[r²SCAN] V2Ni5Rh2 in P-1: ħω_p (intraband, unscreened) = 3.36 eV, smallest eigenvalue of the unscreened plasma frequency tensor = 2.61 eV, lowest bulk plasmon energy = 11.34 eV, plasmonic quality factor −ε1/ε2 at 633 nm = 0.24, opaque-surface solar absorptance α_sol = 29 %, daylight transmission at 10 nm thickness = 11 %
[r²SCAN+rVV10] RbAgZnSe2 in No. 67: nearest-neighbour bond length d(Ag–Se) = 2.48 Å, nearest-neighbour bond length d(Zn–Se) = 2.49 Å, nearest-neighbour bond length d(Rb–Se) = 3.56 Å
[r²SCAN] LaNi4Ga in No. 65: hyperbolic bandwidth = 0.00 eV, ⟨ε2^inter⟩ (800–2500 nm) = 55
[r²SCAN] La3Mg2Zn in No. 123: nearest-neighbour bond length d(La–Zn) = 3.23 Å, nearest-neighbour bond length d(La–Mg) = 3.43 Å
[r²SCAN] Pd6GeSb in No. 123: ρ × λ (worst axis) = 20.8 ×10⁻¹⁶ Ω m²
[r²SCAN] YPd4Ga2Al in No. 166: C_abs/V of a small sphere in water (400–700 nm) = 32 μm²/μm³, C_abs/V of a small sphere in water (700–1350 nm) = 3.0 μm²/μm³
[r²SCAN] BaFe2Se4 in I4/m: zz component of the Ba electric-field-gradient tensor in its principal axis system = 7.41 ×10²¹ V/m², EFG asymmetry parameter η at the Ba site = 0.00, magnitude of CQ(Ba) = 42.3 MHz, highest ν_NQR(Ba) = 21.2 MHz, zz component of the Fe electric-field-gradient tensor in its principal axis system = -1.85 ×10²¹ V/m², EFG asymmetry parameter η at the Fe site = 0.00
[r²SCAN] Sr2Au7Ga2 in No. 12: reflectance at 450 nm = 58 %, reflectance at 550 nm = 65 %, reflectance at 633 nm = 68 %, reflectance at 650 nm = 69 %
[r²SCAN] ordered Ta0.2Nb0.8Mo in No. 123: ρ × λ (worst axis) = 8.12 ×10⁻¹⁶ Ω m²
[r²SCAN] Ni5GaP in No. 123: bulk modulus B0 = 207 GPa
[r²SCAN+rVV10] SnSb4Te7 in No. 11: zz component of the Sn electric-field-gradient tensor in its principal axis system = -8.22 ×10²¹ V/m², EFG asymmetry parameter η at the Sn site = 0.01
[r²SCAN] AgAu6Zn2 in No. 12: PDOS(EF) of silver 4d orbitals per eV per atom of Ag = 0.049, PDOS(EF) of gold 5d orbitals per eV per atom of Au = 0.071, PDOS(EF) of zinc 3d orbitals per eV per atom of Zn = 0.005
[r²SCAN+rVV10] KMgCrTe3 in No. 11: saturation magnetic polarisation Js = 0.19 T
[r²SCAN+rVV10 shifted to the HSE06 gap] K2NaGaBr4 in No. 10: n∞ = 1.81, ε∞ = 3.28, n(589 nm) = 1.86, optical birefringence (λ → ∞) = 0.021, Δn(589 nm) = 0.023, V-number = 21
[r²SCAN] Fe2Si (diiron silicide) in No. 62: density of electronic states at εF = 0.50 per eV per atom
[r²SCAN+rVV10] ZnMn2Te4 in Fd-3m: stiffness coefficient c11 = 65.7 GPa, stiffness coefficient c12 = 47.8 GPa, stiffness coefficient c44 = 22.8 GPa
[HSE] C5H11NO5 in No. 9: calculated minimum vertical gap between the valence and conduction bands = 6.96 eV, calculated band gap with SOC = 6.93 eV
[r²SCAN+rVV10] C24H22O12P4Rb2 in No. 2: valence-band separation Ev1 − Ev2 = 0.14 eV
[r²SCAN] CaCoNiB2 in I-4m2: ρ × λ (worst axis) = 18.0 ×10⁻¹⁶ Ω m²
[r²SCAN] V5Mo in P-3m1: reflectance dip wavelength = 440 nm, reflectivity at the bottom of the spectral dip = 53 %
[r²SCAN] La6RhPd5 in Immm: number of 5d electrons per lanthanum atom in filled states = 2.1, EF-referenced center of mass of the occupied La 5d partial DOS = -2.41 eV, number of 4f electrons per lanthanum atom in filled states = 0.2, EF-referenced center of mass of the occupied La 4f partial DOS = -2.19 eV, number of 4d electrons per rhodium atom in filled states = 8.4, EF-referenced center of mass of the occupied Rh 4d partial DOS = -2.36 eV
[GW (G0W0@r²SCAN)] calcite-type indium orthoborate: calculated minimum vertical gap between the valence and conduction bands = 6.04 eV, QP renormalization factor Z_VBM = 0.79, Z factor at the conduction band edge = 0.85, calculated band gap with SOC = 5.56 eV, calculated minimum vertical band gap in the presence of SOC = 6.04 eV; vs observed: band gap 5.3 eV (calcite type, powder)
[r²SCAN] La3PdGa3Ge2 in No. 189: interband ε2 at 3 eV = 16, interband ε2 at 5 eV = 7.9
[r²SCAN+rVV10] MnIn2Se3S in No. 1: electron effective mass = 0.24 m_e
[r²SCAN+rVV10 shifted to the HSE06 gap] CsCdCmSe3 in No. 63: refractive index for 589 nm light polarised parallel to the a-axis = 2.55, refractive index nb at 589 nm = 2.39, nc(589 nm) = 2.56
[r²SCAN] V5Mn in No. 74: average Bader charge of V = 0.17 e, average Bader charge of Mn = -0.87 e
[r²SCAN] Ti3WNi2 in No. 123: reflectance at 450 nm = 54 %, reflectance at 550 nm = 53 %, reflectance at 633 nm = 57 %, reflectance at 650 nm = 57 %
[r²SCAN] YF3 (yttrium trifluoride) in No. 165: shear elastic modulus = 58.7 GPa, Young's modulus of elasticity = 154 GPa, Poisson's ratio (μ) = 0.31, ρ_calc = 5.28 g/cm^3, bulk modulus B = 137 GPa, universal anisotropy index A^U = 0.21; vs observed: YF3 (orthorhombic YF3 type, Pnma): density 5.069 g/cm³ (X-ray density, X-ray diffraction)
[r²SCAN] LaVGe3 in No. 194: number of 4s electrons per germanium atom in filled states = 1.3, EF-referenced center of mass of the occupied Ge 4s partial DOS = -8.69 eV, number of 4p electrons per germanium atom in filled states = 2.7, EF-referenced center of mass of the occupied Ge 4p partial DOS = -2.96 eV
[r²SCAN] Zr2TiZn6 in No. 191: number of 4d electrons per zirconium atom in filled states = 3.6, EF-referenced center of mass of the occupied Zr 4d partial DOS = -1.78 eV, number of 3d electrons per titanium atom in filled states = 3.2, EF-referenced center of mass of the occupied Ti 3d partial DOS = -1.29 eV, number of 3d electrons per zinc atom in filled states = 9.9, EF-referenced center of mass of the occupied Zn 3d partial DOS = -7.26 eV
[r²SCAN] Sc4Pd2Pt3 in C2/m: ΔHf = -1.09 eV per atom
[r²SCAN+rVV10] C10H16N6O6 in No. 14: ΔHf = -0.22 eV per atom